pristine (-111) facet of monoclinic-phase ZrO<sub>2</sub>, ordered monolayer of the amine C12H27N (R-NH2 → RNH2*, R = dodecyl), molecular coverage 4.51 nm⁻², 2 per periodic cell / BEEF-vdW on rev-vdW-DF2 geometries (remark: this kind of calculation missed its lab check; such changes were mostly too negative) / work function shift relative to the uncoated surface, from the vacuum potential step in the absence of band bending: -2.36 eV
(111) face of bare copper, ordered monolayer of the alcohol C8H18O (R-OH → RO* + ½ H2, R = octyl), molecular coverage 5.21 nm⁻², 2 per periodic cell / r2SCAN+rVV10 on rev-vdW-DF2 geometries (remark: this kind of calculation missed its lab check; such changes were mostly too negative) / work function change upon coating: -1.54 eV
bare W(110), ordered monolayer of the alcohol C4H10O (R-OH → RO* + ½ H2, R = butyl), 3.54 molecules per nm², 1 per cell / optB88-vdW on rev-vdW-DF2 geometries (remark: this kind of calculation missed its lab check; such changes were mostly too negative; noisy by about 0.05 eV) / work function change upon coating: -1.98 eV
(111) face of bare gold, ordered monolayer of the alkyne C20H38 (R-C≡CH → RCC* + ½ H2, R = octadecyl), molecular coverage 3.92 nm⁻², 2 per periodic cell / r2SCAN+rVV10 on rev-vdW-DF2 geometries (remark: this kind of calculation missed its lab check; such changes were mostly too negative; without the herringbone reconstruction) / work function change upon coating: -1.90 eV
pristine (001) facet of monoclinic-phase HfO<sub>2</sub>, ordered monolayer of the phosphonic acid C8H19O3P (R-PO(OH)2 → RPO3H* + H*, R = octyl, H* on a surface anion), molecular coverage 2.53 nm⁻², 2 per periodic cell / r2SCAN+rVV10 on rev-vdW-DF2 geometries (remark: this kind of calculation missed its lab check; such changes were mostly too negative; protons moved, so the layer isn't quite the equation's product; includes a rearrangement of the surface) / work function shift relative to the uncoated surface, from the vacuum potential step in the absence of band bending: -2.09 eV
clean anatase TiO<sub>2</sub>(101) surface, ordered monolayer of the thiol C11H24OS (R-SH → RS* + H*, R = 11-hydroxyundecyl, H* on a surface anion), molecular coverage 2.58 nm⁻², 1 per periodic cell / rev-vdW-DF2 (remark: this kind of calculation missed its lab check; such changes were mostly too negative; protons moved, so the layer isn't quite the equation's product) / work function shift relative to the uncoated surface, from the vacuum potential step in the absence of band bending: -1.65 eV
bare Ru(0001), ordered monolayer of the thiol C4H10S (R-SH → RS* + ½ H2, R = butyl), 4.54 molecules per nm², 2 per cell / BEEF-vdW on rev-vdW-DF2 geometries (remark: this kind of calculation missed its lab check; such changes were mostly too negative) / work function change upon coating: -2.14 eV
bare Cu2O(111), ordered monolayer of the thiol C10H5F17S (R-SH → RS* + H*, R = 1H,1H,2H,2H-perfluorodecyl, H* on a surface anion), 2.15 molecules per nm², 2 per cell / r2SCAN+rVV10 on rev-vdW-DF2 geometries (remark: this kind of calculation missed its lab check; such changes were mostly too negative; a non-stoichiometric surface may be more stable; includes a rearrangement of the surface) / work function shift relative to the uncoated surface, from the vacuum potential step in the absence of band bending: -0.72 eV
bare Ta(110), ordered monolayer of the phosphonic acid C10H6F17O3P (R-PO(OH)2 → RPO3H* + ½ H2, R = 1H,1H,2H,2H-perfluorodecyl), 3.26 molecules per nm², 1 per cell / BEEF-vdW on rev-vdW-DF2 geometries (remark: this kind of calculation missed its lab check; such changes were mostly too negative) / work function change upon coating: -1.74 eV
bare TiN(100), ordered monolayer of the phosphonic acid C4H11O3P (R-PO(OH)2 → RPO3H* + ½ H2, R = butyl), 3.2 molecules per nm², 2 per cell / r2SCAN+rVV10 on rev-vdW-DF2 geometries (remark: this kind of calculation missed its lab check; such changes were mostly too negative) / work function change upon coating: 0.49 eV
hydroxylated (0001) surface of α-Al<sub>2</sub>O<sub>3</sub> with a bridging OH coverage of 15.3 per nm², ordered monolayer of the silanetriol C6H8O3Si (O-H* + R-Si(OH)3 → O-Si(OH)2R* + H2O, R = phenyl), molecular coverage 3.41 nm⁻², 2 per periodic cell / rev-vdW-DF2 (remark: this kind of calculation missed its lab check; such changes were mostly too negative; the silanes aren't cross-linked) / work function shift relative to the uncoated surface, from the vacuum potential step in the absence of band bending: 0.31 eV
(110) face of bare molybdenum, ordered monolayer of the phosphonic acid C18H39O3P (R-PO(OH)2 → RPO3H* + ½ H2, R = octadecyl), molecular coverage 4.09 nm⁻², 2 per periodic cell / optB88-vdW on rev-vdW-DF2 geometries (remark: this kind of calculation missed its lab check; such changes were mostly too negative; noisy by about 0.05 eV) / work function change upon coating: -1.95 eV
bare rutile SnO2(110), ordered monolayer of the thiol C12H26S (R-SH → RS* + H*, R = dodecyl, H* on a surface anion), molecular coverage 4.66 nm⁻², 2 per periodic cell / optB88-vdW on rev-vdW-DF2 geometries (remark: this kind of calculation missed its lab check; sensitive to the slab's thickness; such changes were mostly too negative; the slab's gap closes, so charge may pass between its sides) / work function shift relative to the uncoated surface, from the vacuum potential step in the absence of band bending: -2.50 eV
(0001) face of bare cobalt, ordered monolayer of the carboxylic acid C9H18O2 (R-COOH → RCOO* + ½ H2, R = octyl), molecular coverage 3.81 nm⁻², 1 per periodic cell / r2SCAN+rVV10 on rev-vdW-DF2 geometries (remark: this kind of calculation missed its lab check; such changes were mostly too negative) / work function change upon coating: -1.48 eV
α-cristobalite SiO2(101) with 4.9 single silanols per nm², ordered monolayer of the silanetriol C11H26O4Si (O-H* + R-Si(OH)3 → O-Si(OH)2R* + H2O, R = 11-hydroxyundecyl), 4.9 molecules per nm², 2 per cell / BEEF-vdW on rev-vdW-DF2 geometries (remark: this kind of calculation missed its lab check; such changes were mostly too negative; the silanes aren't cross-linked) / work function shift relative to the uncoated surface, from the vacuum potential step in the absence of band bending: 1.08 eV